With HSE06, we obtain for C on O's site in hexagonal La2O3 (P-3m1) (net spin 2 μB at charge 0 and 1 μB at charge -1) (remark: such energies were too low in their lab check) a vertical emission energy if radiative (electron capture at charge 0) of 1.48 eV and a vertical photoionization energy (electron release from charge -1) of 2.98 eV.

With r2SCAN+rVV10, we obtain for bare Ru(10-10) following iodine adsorption, 4.4 × 10¹⁴ cm⁻² I added (0.92 nm² supercell) (remark: r2SCAN+rVV10's magnetism here may be an artefact) a number of broken back bonds in the cell of 0.

Calculations on the reaction N2O* → NO* + N* on Mo(110) precovered with 1.7 C6H6 per nm² (1.75 nm² cell) with r2SCAN+rVV10//rev-vdW-DF2 (remark: not checked against measurements; an adsorbed state may be short-lived; it may split as it lands) yield a reaction energy (each species adsorbed separately) of -2.35 eV.

With r2SCAN on r2SCAN+rVV10 geometries, we obtain for a Mo atom (bonded to O and 4 Cl, and to 2 Si and Ti of the surface) of intact adsorbed MoOCl4 on clean (001)-oriented C54 TiSi2 surface (adsorbate coverage of 0.64 per nm²) (remark: the thin slab distorts; the surface is metastable, as it has a lower form; partly dissociated, with a bond stretched by over 18%; at best metastable, as a reacted form is lower) a Bader charge of Mo (ground state) of 1.33 e, a Bader charge of Mo (with the core hole, counting its charge) of 0.89 e, a local spin moment of Mo (ground state) of 0.91 μB, a local spin moment of Mo (with the core hole) of 0.09 μB and an adsorbate's gain of Bader electrons with the core hole (which overstates the charge transfer) of 1.23.

With HSE06, we obtain for missing O atom with 2 F atoms added, near the boundary of monoclinic HfO2(001) on amorphous SiO2 (m-HfO2 side of interface 1, defect-interface separation 2.5 Å) (remark: one site in one model) a net spin moment (charge state 0) of 0.00 μB.

Calculations on an O atom (bonded to 3 Ga; 2.73 Å from the defect) at an O vacancy (charge +2; the missing O was bonded to 3 Ga; nearest metals Ga at 2.2 Å, Ga at 2.5 Å, Ga at 2.5 Å, Ga at 3.0 Å and Ga at 3.6 Å) in amorphous Ga2O3 with r²SCAN (remark: not checked against measurements; a learned potential made the glass; without the cell's charged background, about 0.2 eV higher per unit of positive charge; with the core hole its sign may differ) yield an initial-state O 1s binding-energy shift (relative to its element's mean in the defect-free film) of 0.45 eV and an initial-state O 1s binding-energy shift (relative to the same atom without the defect) of -0.02 eV.

With ωB97M-V/SMD//B3LYP-D4 with no outer waters, we obtain for the aqueous conversion of [VO2(C2H5NO2)2(H2O)]⁺ (trigonal bipyramidal, singlet, ligand bound by 2 carboxyl O, protonated at amine N ×2) to [VO(C2H5NO2)2(OH)2(H2O)]⁺ (octahedral, singlet, ligand bound by 2 carboxyl O, protonated at amine N ×2) (balanced by liquid water; ligand, in any protonation state: glycinate) (remark: not checked against measurements) a standard Gibbs energy change at 25 °C of 9.9 kJ/mol.

With G0W0@ωB97X-D3(BJ)//ωB97X-D3(BJ), we obtain for gaseous ZrCl3(SMe) (name: trichloro(methanethiolato)zirconium) (remark: not checked against measurements) a binding energy of occupied level 1 (counted from the highest, with levels of like energy grouped) of 10.0 eV, a binding energy of occupied level 2 (counted from the highest, with levels of like energy grouped) of 10.9 eV, a binding energy of occupied level 3 (counted from the highest, with levels of like energy grouped) of 11.8 eV, a binding energy of occupied level 4 (counted from the highest, with levels of like energy grouped) of 12.1 eV, a binding energy of occupied level 5 (counted from the highest, with levels of like energy grouped) of 12.6 eV and a binding energy of occupied level 6 (counted from the highest, with levels of like energy grouped) of 13.2 eV.

With optB88-vdW//rev-vdW-DF2, we obtain for CH2CCHC adsorbed on Ir(111) precovered with 3.9 C per nm² (1.03 nm² cell) (remark: the same calculation in rev-vdW-DF2 missed its lab check on clean surfaces; the search may have missed a lower arrangement of the layer) a formation energy (against CH4(g) and H2(g)) of 4.58 eV and a change in adsorption energy from the clean surface (positive if weaker) of 0.84 eV.

With HSE06 on r2SCAN geometries, we obtain for the Ga recoil in gallium monophosphide (GaP) (F-43m, No. 216) (struck atom bonded to 4 P, 14.3 eV transferred, single event, 144 atoms per cell, 0 K, initial momentum ~3° off [110] and 38° off the direction to a bonded atom, Ga lying 3.9 Å downrange at a lateral offset of 0.2 Å) (remark: not checked against measurements) a potential energy over the perfect crystal's (at the trajectory's highest frame) of 10.72 eV.

With HSE06 ΔSCF on r2SCAN+rVV10 geometries, we obtain for a surface Zn atom (bonded to 4 O; 1.3 Å below the adsorbate-free surface's top heavy atom; one of 3 alike) beside intact adsorbed SiHCl3 on hydroxylated wurtzite ZnO(0001) (5.6 bridging OH/nm²) (adsorbate coverage of 0.92 per nm²) (remark: its lab check passed, but had no case like this; the slab has an unscreened polarization field; the slab's own field lowers the top's lines by roughly 0.2 eV against the substrate's; its calibration, in a metal, may not carry over; at best metastable, as a reacted form is lower; a bond of the surface opens) a core-level Zn 2p3/2 binding energy (from the vacuum level of the adsorbate-free surface, calibrated to one measured line) of 1024.77 eV.

With PBE0-D3(BJ) on r2SCAN+rVV10 geometries, we obtain for one CH4 molecule in a-TiSi2O6 (remark: not checked against measurements; a learned potential made the glass; in some cells a lower path may be missing) a barrier to permeation (highest point of the easiest path through the glass, relative to the free gas, median over 5 cells) of 1.79 eV.

Calculations on the [WO2(C6H5O3)(OH)2]⁻ anion in water (distorted octahedral, singlet, ligand bound by 1 carbonyl O and 1 phenolic O; ligand, in any protonation state: maltolate) with B3LYP-D4/C-PCM with no outer waters yield a bond length from W to the ligand's phenolic O of 2.127 Å, a bond length from W to the ligand's carbonyl O of 2.330 Å, a bond length from W to oxo of 1.752 Å and a bond length from W to hydroxide of 1.976 Å.

Calculations on an O atom (bonded to 4 In; to 5 In without the defect; 2.83 Å from the defect) at an O vacancy (charge 0; the missing O was bonded to 3 In and 1 Ga; nearest metals Ga at 1.6 Å, In at 2.0 Å, In at 2.3 Å, In at 2.7 Å and Ga at 3.4 Å) in amorphous In-Ga-O with In:Ga = 3:1 with LAK on r2SCAN geometries (remark: such values missed their lab check; a learned potential made the glass; it may ionize in a larger cell) yield a quadrupole coupling C_Q of ¹⁷O of -1.82 MHz.

With PW6B95-D3(BJ)//ωB97X-D3(BJ), we obtain for the reactant complex of the gas-phase abstraction Rh(EtCp)(chd) + CH3 → Rh(cyclo[C(CH2CH2)CHCHCHCH])(chd) + CH4 (doublet; chd: 1,3-cyclohexadiene) (remark: not checked against measurements) an enthalpy at 298 K relative to the separated reactants of -6.8 kJ/mol.

Calculations on a surface W atom (bonded to H and 10 W; level with the adsorbate-free surface's top heavy atom; one of 2 alike) beside the adsorbed product of the step H2O → OH* + H* (H2O dissociates at a bond to H) on bare W(110) (coverage 0.88 per nm²) with PBEsol ΔSCF on r2SCAN+rVV10 geometries (remark: its lab check passed, but had no case like this; the product may have lower forms) yield a core-level W 4f7/2 binding energy (from the Fermi level, calibrated to one measured line) of 31.19 eV and a core-level W 4f7/2 binding-energy shift (relative to the substrate's own line) of -0.21 eV.

With r2SCAN+rVV10, we obtain for the reaction O-H* + InMe3 → O-InMe2* + CH4 (first ligand exchange) on monoclinic ZrO2(001) bearing 7.5 bridging OH per nm² (hydroxylated) (cell area 1.07 nm²) a highest occupied level of the slab (before the step, relative to vacuum) of -7.10 eV, a lowest unoccupied level of the slab (before the step, relative to vacuum) of -2.71 eV and a change in the cell's outward dipole (at the transition state, from the surface before the step) of 0.16 e Å.

Calculations on interstitial H next to interstitial H in HfO2 (Pca21) (charge -2, C1 symmetry, local vibrational mode: the 2nd highest of 6) with r²SCAN yield an isotope shift of the harmonic wavenumber (D in place of H at both of the defect's H) of -467.2 cm-1 and a harmonic H/D wavenumber ratio (D in place of H at both of the defect's H) of 1.403.

With HSE06 ΔSCF, we obtain for a Si atom (bonded to 3 O at 1.58 to 1.68 Å and 1 Si at 2.33 Å; 1.4 Å from the defect's centre; 1.6 Å into the amorphous SiO2 from the interface) at an O vacancy (charge 0; 2.0 Å into the amorphous SiO2 from the interface) in a stack of SiO2 on (11-20)-oriented SiC (4H polytype) (remark: atoms' shifts narrowly missed their lab check; one small model of the interface; the frozen core made Si's shifts 12% too large in test molecules) a core-level Si 2p binding-energy shift (relative to the same atom without the defect) of -0.82 eV.

With HSE06 on r2SCAN geometries, we obtain for an O atom (bonded to 1 In and 2 Ga at 1.80 to 2.23 Å) in amorphous In-Ga oxide (In:Ga = 1:5) (defect-free, quenched sample 4) (remark: such values missed their lab check; a learned potential made the glass) a quadrupole coupling C_Q of ¹⁷O of 5.29 MHz.

With ωB97M-V/C-PCM//B3LYP-D4, we obtain for the aqueous cleavage of the Si-N bond of SiF3-NHSiH3 (a cluster model of silicon nitride) by water (6 further explicit waters, in pure water, associative path) (remark: this method missed its lab check; the change with temperature is unreliable; rough, as its top isn't a saddle; ωB97M-V's Si-N barriers are far below those from measured etch rates) a log10 of the Eyring rate per bond in s⁻¹ (80 °C, in pure water) of 7.0 and a log10 of the Eyring rate per bond in s⁻¹ (160 °C, in pure water) of 6.8.

Calculations on As on Si's site next to Zr on Si's site in α-quartz SiO2 (P3221) (net spin 0 μB at charge +1 and 1 μB at charge 0) with HSE06 (remark: one charge is never the lowest (negative U)) yield a transition level above valence band (+1/0) of 4.35 eV and a transition level below conduction band (+1/0) of 3.48 eV.

Calculations on an O atom (bonded to 2 In, 1 Ga and 1 Zn; 3.22 Å from the defect) at an O vacancy with one H 2.2 Å away (charge -1; as H on metal; the missing O was bonded to 3 In and 1 Ga; the metals nearest to the vacant site are Ga at 1.6 Å, In at 2.2 Å, In at 2.5 Å, In at 2.5 Å and Ga at 3.4 Å) in amorphous InGaZnO_x (In/Ga/Zn molar ratio 2/1/2) with r²SCAN (remark: such values missed their lab check; a learned potential made the glass; it may ionize in a larger cell; metals trap two of the electrons, and in HSE06 such forms are almost never as stable as charge +1) yield a quadrupole coupling C_Q of ¹⁷O of 2.98 MHz and a field-gradient asymmetry η of 0.88.

With harmonic transition-state theory on r2SCAN+rVV10//rev-vdW-DF2, we obtain for the reaction ZrF4* + H* → ZrF3* + HF* on Al-terminated D023-ZrAl3(110) (remark: the same calculation in rev-vdW-DF2 missed its lab check on barriers; a lower minimum lies just before the saddle) a log10 of the forward rate constant in s⁻¹ (200 °C, per site at unit coverages) of -20.8, a log10 of the forward rate constant in s⁻¹ (300 °C, per site at unit coverages) of -14.6 and a log10 of the forward rate constant in s⁻¹ (400 °C, per site at unit coverages) of -10.3.

With rev-vdW-DF2, we obtain for cyclo[C(CH3)(SiI3)CHCHCHCH] on the Si-terminated ZrSi2 (021) facet (axis convention c < a < b) a shortest bond from adsorbate C to surface Si of 1.99 Å, a longest C-C bond length within the adsorbate of 1.57 Å, a C-Si bond length within the adsorbate of 1.92 Å and a longest Si-I bond length within the adsorbate of 2.53 Å.

Calculations on an extra Ru atom in amorphous W50Si20N30 (relaxed from the largest voids, mean over sites) with r²SCAN (remark: not checked against measurements; a learned potential made the glass; an estimate, as the glass settled further at some sites) yield a solution energy (against bulk Ru) of 0.36 eV.

With r2SCAN molecular dynamics, we obtain for one impact of a neutral 25 eV Ar atom on Cl-covered Cu(111) (9.1 Cl nm⁻², added to the bare surface) (incident along the surface normal, aim point 0.1 Å from the topmost Cu, trajectory 1.83 Å from one Cl (1.6 Å above the top) and 1.97 Å from another Cl (1.6 Å above the top), T = 0 K) (remark: the adsorbed layer starts crowded, so much of this may come from its strain's release; one trajectory, not a mean) a kinetic energy of the atoms that stay (at the run's end, after 551 fs) of 4.22 eV, a gain in potential energy (at the run's end, after 551 fs) of 4.46 eV and an energy carried off by the damping that stands for the surrounding solid (at the run's end, after 551 fs) of 15.73 eV.

With binary-encounter-Bethe (BEB) theory on G0W0 levels//ωB97X-D3(BJ), we obtain for gaseous CaO (name: calcium monoxide) (remark: this method missed its lab check) a peak total electron-impact ionization cross section of 9.16 Å².

With DLPNO-CCSD(T)/CBS//B3LYP-D4 plus ωB97M-V/SMD solvation, we obtain for the reaction in water from reactants Si(NH2)(NHSiH3)3 and H3PO4 to products NH3 and Si(NHSiH3)3(OP(O)(OH)2) (non-ionized species at 1 mol·L⁻¹ in pure water, solvent not modeled explicitly) (remark: checked against only a few measurements) a Gibbs energy of reaction at 25 °C of -49.1 kJ/mol.

Calculations on the gas-phase dissociative ionization e⁻ + GaMe(OSiMe3) → Ga(OSiMe3) + CH3⁺ + 2 e⁻ with CCSD(T)//ωB97X-D3(BJ) (remark: not checked against measurements) yield a thermochemical threshold energy at 0 K of 10.56 eV.

With r2SCAN with half a core hole, we obtain for an O atom (neighbours Zn at 2.03 Å (which has 5 O), In at 2.04 Å (4 O), In at 2.13 Å (5 O); 2.52 Å from the defect) at an O vacancy (charge +2; the missing O was bonded to 3 In; nearest metals In at 2.2 Å, In at 2.3 Å, In at 2.6 Å, Ga at 3.3 Å and Zn at 3.7 Å) in amorphous InGaZnO4 of low density (4.75 g/cm³) (1 eV broadening, energy scale calibrated to ZnO's measured peak) (remark: not checked against measurements; a learned potential made the glass; includes a lasting rearrangement of the glass) a peak cross-section of the O K-edge absorption (1st of 4 peaks) of 0.77 Mb, a peak cross-section of the O K-edge absorption (2nd of 4 peaks) of 0.94 Mb, a peak cross-section of the O K-edge absorption (3rd of 4 peaks) of 0.82 Mb and a peak cross-section of the O K-edge absorption (4th of 4 peaks) of 0.61 Mb.

With rev-vdW-DF2, we obtain for a single Ta adatom on bare β-Si3N4(0001) (remark: the same calculation in r2SCAN+rVV10 missed its lab check on metal adatoms; the surface is metastable, as it has a lower form) an adsorption energy from the free atom (negative if bound) of -8.706 eV.